Simulation summary

| compound | symmetry | system | theory | calculated bandgap energy [eV] | measured |
|---|---|---|---|---|---|
| NaLaTi2O6 (sodium lanthanum titanate) | No. 38 | - | PBE | 1.92 | - |
| Al5N2PAs2 | No. 160 | -1.6% uniaxial strain along [0001] | revPBE+D3(BJ) | 0.00 | - |
| Ga2Ge2O7 | Fd-3m | - | HSE06@PBE | 2.25 | - |
| GeSn2S3Se3 | No. 8 | - | HSE06 | 1.26 | - |
| Bi2S2Te | No. 109 | - | PBE0@PBE | 2.66 | - |
| WMoS4 | - | sheet, +2.25% biaxial strain in its plane | HSEsol | 1.95 | - |
| CdGe2I6 | No. 164 | +1.5% shear strain between [11-20] and [1-100] | HSE06@PBE | 2.47 | - |
| zinc-blende gallium nitride | No. 216 | +2% biaxial strain in the (110) plane | GW (G0W0@PBEsol) | 2.51 | unstrained GaN (sphalerite, F-43m): band gap = 3.27 eV |
| HfZrO4 | Cmmm | - | LDA | 3.57 | - |
| ScPb2TaO6 | No. 25 | -3% uniaxial strain along [100] | PBE | 2.51 | - |
| Pb2HfNbO6 | No. 123 | +1.5% biaxial strain in the (001) plane | PBEsol | 0.00 | - |
| CdZnSn2O6 | No. 146 | -1.5% uniaxial strain along [11-20] | HSE06@PBE | 2.98 | - |